Calculated properties

the reaction CH3C(C)CH* + O* → CH3C(C)C* + OH* on Ru(0001)
functional: RPBE//rev-vdW-DF2
remark: not checked against measurements
reaction energy at infinite separation of the adsorbed species: 0.81 eV

bond-breaking step that turns adsorbed Al(CH3)F2 into adsorbed Al(CH3)F plus fluorine adatom on Al/Ni-terminated NiAl(110)
functional: r²SCAN+rVV10//rev-vdW-DF2
remark: this method puts whole depositions too far uphill
reaction energy at infinite separation of the adsorbed species: 0.80 eV